First-principles data

α-Al2O3 in R-3c, As on Al's site, charge -2, atom: O with 3 Al at 1.82 to 1.91 Å and 1 As at 2.00 Å, 2.0 Å from the defect by r2SCAN → Bader charge of O (ground state) -1.56 e, change in the Bader charge of O (from the perfect crystal) 0.11 e
surface reaction Al(C2H5)2* + TaF5* ⟶ Al(C2H5)2F* + TaF4* on the Al-terminated Al3Ta(110) slab by rev-vdW-DF2 (remark: this method puts whole depositions too far uphill) → reaction energy (each species adsorbed separately) -0.78 eV
wurtzite GaN with Li on 8.33% of the cation sites and Nb on 8.33% of the cation sites, stress-free, one quasi-random Ga40Li4Nb4N48 cell, lowest unconstrained path found for polarization reversal in 48 formula units by r2SCAN (remark: not checked against measurements) → switching barrier 84.2 meV per formula unit
cleavage of the FeF–CO bond in gas-phase FeF(CO) by CCSD(T)//ωB97X-D3(BJ) (remark: not checked against measurements; a ground state's spin is unsure) → bond dissociation energy at 0 K 1.21 eV
Ru in P63/mmc, free-standing 0.64 nm thick (0001) film, 3 atomic layers, with 7.9 O atoms/nm² adsorbed in an ordered layer on the top face by r2SCAN → relaxed interlayer spacing (layers 1 and 2 from the top) 2.119 Å, relaxed interlayer spacing (layers 2 and 3 from the top) 2.066 Å
Si(100)-(2×1):H with one H per dimer Si, ordered monolayer of the alkene C8H7F9 (Si-H* + R-CH=CH2 → Si-CH2CH2R*, R = 1H,1H,2H,2H-perfluorohexyl), coverage 2.26 molecules nm⁻², 2 per surface cell by r²SCAN+rVV10 on rev-vdW-DF2 geometries (remark: not checked against measurements) → reaction energy per molecule (from the uncoated surface and the gas, negative if favourable) -2.01 eV
Σ9 (111)/(-1-15)[1-10] asymmetric tilt grain boundary in diamond-cubic Ge by HSE06 (remark: not checked against measurements) → grain boundary energy 0.614 J/m²
AlN(0001) fully covered by NH2 and NH3 in a 3:1 ratio, one per top Al site, Mo(C6H6)2 adsorbed, in-plane cell area 1.00 nm² by r²SCAN+rVV10 (remark: the polar slab has an unscreened field) → change in the cell's dipole moment on adsorption (positive if its positive end points outward) 0.00 e Å, zero-point correction to the adsorption energy 0.01 eV, harmonic entropy of adsorption (250 °C, 1 bar) -157 J/(mol K)
HfCuSi2 in P4/nmm, no. 129, r2SCAN-optimized geometry by HSE06 + Boltzmann transport with a constant relaxation time (remark: the same calculation in r2SCAN missed its lab check on Hall coefficients for a constant mean free path) → ordinary weak-field Hall coefficient at 295 K (negative if electron-like) (field along a) 4.35 ×10⁻¹⁰ m³/C, ordinary weak-field Hall coefficient at 295 K (negative if electron-like) (field along c) 0.769 ×10⁻¹⁰ m³/C, ordinary weak-field Hall coefficient at 295 K (negative if electron-like) (averaged over directions) 3.16 ×10⁻¹⁰ m³/C
Ta(cyclo[CCHCHCHCH])Cp adsorbed on Si-terminated TaSi2(10-12) by r²SCAN+rVV10//rev-vdW-DF2 (remark: the same calculation in rev-vdW-DF2 missed its lab check) → formation energy (against Ta(s), CH4(g) and H2(g)) 10.44 eV
monoclinic hafnium(IV) oxide, substitutional C on the O site, charge +1, spin 1/2, on the O site with 3 Hf at a mean 2.08 Å, about C1 symmetry, nucleus: Hf with 7 O at 2.05 to 2.24 Å, 3.03 Å from the atom with the most spin by HSE06 → net spin on the atom (in its Voronoi cell) 0.008 electrons, net d spin on the atom (in its PAW sphere) 0.007 electrons
reaction HCl* → Cl* + H* on Si-terminated C54-TiSi2(111) precovered with 7.3 Cl per nm², slab cell with a surface area of 1.36 nm² by harmonic transition-state theory on r²SCAN+rVV10//rev-vdW-DF2 (remark: the same calculation in rev-vdW-DF2 missed its lab check on clean surfaces' barriers; the surface itself rearranges; the layer rearranges into a lower form than its reference; the layer has a lower arrangement that the search missed; counts from the reactant's rearranged layer; the top may be too high, as its layer is in a higher form than the reactant's; may include a further rebuilding of the surface) → log10 of the forward rate constant in s⁻¹ (200 °C) 10.3, log10 of the forward rate constant in s⁻¹ (300 °C) 10.5, log10 of the forward rate constant in s⁻¹ (400 °C) 10.6
cubic boron monoarsenide in F-43m, no. 216, substitutional Ru on the B site, N_defect = 1e20 cm^-3, charge state +1, free-carrier scattering omitted by r²SCAN + T-matrix and Boltzmann transport (remark: this method missed its lab check on dopants that give free carriers) → mean phonon-defect scattering rate from the mass change alone (1.5 THz) 0.40 ns⁻¹, mean phonon-defect scattering rate from the mass change alone (2 THz) 1.6 ns⁻¹, mean phonon-defect scattering rate from the mass change alone (3 THz) 18 ns⁻¹, mean phonon-defect scattering rate from the mass change alone (4 THz) 100 ns⁻¹, mean phonon-defect scattering rate from the mass change alone (6 THz) 33 ns⁻¹, mean phonon-defect scattering rate from the mass change alone (8 THz) 38 ns⁻¹
a-In-Ga-Zn-O (In:Ga:Zn = 3:1:1) containing an O_i defect, site hosting a peroxide (O₂²⁻) unit at defect charge 0, one O lying 2.19 and 2.25 Å from two In, the other 2.05 Å from Zn and 2.23 Å from In, electron chemical potential at the CBM, ½O2 reference state by DD-PBE0 (remark: a learned potential made the glass; not checked against measurements, and a related check on crystals missed; one site in one model) → formation energy (charge 0) 0.87 eV
amorphous Si2N2O (1.7 NH2/nm², 3.4 OH/nm², 3.4 NH/nm²), reaction N-H* + PH3 → N-PH2* + H2, in-plane cell area 1.18 nm² by optB88-vdW//r²SCAN+rVV10 (remark: r2SCAN+rVV10 missed its lab check on barriers; its edge-sharing tetrahedra may be unusually reactive; one patch of a glass that a learned potential made; the slab has a lower form) → activation barrier (from the adsorbed state) 2.27 eV, transition-state energy (relative to the separated reactants) 1.88 eV
rearranged OH-terminated amorphous InGaZnO4 after adsorption of 6.9 HCl/nm², 1.16 nm² slab cell by RPBE//r²SCAN+rVV10 (remark: a rebuilt layer, which a real surface needn't reach; one patch of a glass that a learned potential made) → shift of the vacuum level from the unmodified surface (against the potential deep in the slab) 1.99 eV